Simulation summary

We ran vdW-DF-cx on the (010) surface of CoNiCuAl₃ intermetallic (space group Amm2, #38) (8.2 Å film) (remark: doubtful: it includes the strain energy of another functional's geometry) and found that its γ_surf is 1.9 J/m^2.
We ran MEAM (force field) on the (111) surface of elemental silver (Ag) (space group Fm3̄m, #225) (7.2 Å film) and found that its γ_surf is 0.8 J/m^2. Experiment gives Ag (Fm-3m) a mean surface energy of 1.12 J/m² (at the melting point).
We ran PET-MAD-S 1.6 (machine-learned potential) on the (111) surface of gold (Au) (space group Fm3̄m, #225) (4.7 Å film) and found that its γ_surf is 0.8 J/m^2. As measured, Au (Fm-3m) has a mean surface energy of 1.4 J/m² (solid-vapor).
When the (100) surface of FeB-type hafnium monosilicide (13.6 Å film) is calculated with PET-MAD-S 1.6 (machine-learned potential), the γ_surf is 2.7 J/m^2.
We ran r2SCAN meta-GGA on the (100) surface of hafnium zirconium titanium nitride (HfZrTi₄N₆) (space group C2/m, #12) (4.6 Å film) (remark: doubtful: it includes the strain energy of another functional's geometry) and found that its γ_surf is 3.2 J/m^2.
We ran PW91 on the (010) surface of orthorhombic CsPbBr3 (space group Pnma) (9.3 Å film) (remark: doubtful: it includes the strain energy of another functional's geometry) and found that its γ_surf is 0.1 J/m^2.
When the (100) surface of magnesium zinc oxide (MgZn₄O₅) (space group C2/m, #12) (8.7 Å film) is calculated with r²SCAN+D4, the γ_surf is 2.5 J/m^2.
When the (010) surface of Nb₂AsP (space group Imm2, #44) (5.2 Å film) is calculated with DFT (PBE), the γ_surf is 2.5 J/m^2.
We ran DFT-LDA on the (010) surface of costibite cobalt antimony sulfide (space group Pmn2₁, #31) (9.7 Å film) and found that its γ_surf is 1.6 J/m^2.
When the (001) surface of AuAg3 (space group C2/m) (4.9 Å film) is calculated with MACE-MPA-0 (machine-learned potential), the γ_surf is 0.8 J/m^2.
We ran PET-MAD-S 1.6 (machine-learned potential) on the (010) surface of Bi₃SbSeTe₅ (space group Cm, #8) (4.3 Å film) and found that its γ_surf is 0.2 J/m^2.
We ran PET-OMat-S (machine-learned potential) on the (112̄0) surface of tantalum niobium carbide (TaNb₃C₄) (space group R3̄m, #166) (4.7 Å film) and found that its γ_surf is 2.9 J/m^2.
When the (010) surface of CoNiSi (space group Pnma) (7.3 Å film) is calculated with DFT (PBE) (remark: doubtful: it includes the strain energy of another functional's geometry), the γ_surf is 2.3 J/m^2.
We ran DFT-LDA on the (110) surface of Al₂MnCu intermetallic (space group P4/mmm, #123) (4.0 Å film) (remark: doubtful: it includes the strain energy of another functional's geometry) and found that its γ_surf is 1.8 J/m^2.
We ran DFT (PBEsol) on the (0001) surface of corundum-type indium(III) oxide (space group R3̄c, #167) (7.3 Å film) and found that its γ_surf is 1.1 J/m^2.
We ran DFT (PBE) on the (001) surface of NbPS (space group Immm, #71) (18.0 Å film) and found that its γ_surf is 1.2 J/m^2.
When the (100) surface of titanium molybdenum nitride (TiMoN) (space group I4̄m2, #119) (8.5 Å film) is calculated with DFT-LDA (remark: doubtful: it includes the strain energy of another functional's geometry), the γ_surf is 2.4 J/m^2.
We ran rev-vdW-DF2 on the (112̄0) surface of GaAl₂PAs₂ (space group P3m1, #156) (4.0 Å film) (remark: doubtful: it includes the strain energy of another functional's geometry) and found that its γ_surf is 0.7 J/m^2.
When the (110) surface of LaOBiTe₂ (space group P4/nmm, #129) (6.4 Å film) is calculated with r2SCAN meta-GGA, the γ_surf is 0.6 J/m^2.
We ran PET-MAD-S 1.6 (machine-learned potential) on the (112̄0) surface of Sn₃CGe₂ (space group P3m1, #156) (6.2 Å film) and found that its γ_surf is 0.5 J/m^2.
We ran PET-OMAD-S (machine-learned potential) on the (112̄0) surface of CaCdAsBr (space group P6̄m2, #187) (7.2 Å film) and found that its γ_surf is 0.2 J/m^2.
When the (111) surface of K2S (space group Fm-3m) (17.2 Å film) is calculated with r2SCAN meta-GGA, the γ_surf is 0.2 J/m^2.
When the (100) surface of titanium niobium nitride (Ti₄NbN₅) (space group I4/m, #87) (10.2 Å film) is calculated with DFT (PBE), the γ_surf is 1.7 J/m^2.
When the (111) surface of L12 Ag₃In (9.8 Å film) is calculated with r²SCAN+SOC (remark: doubtful: it includes the strain energy of another functional's geometry), the γ_surf is 0.8 J/m^2.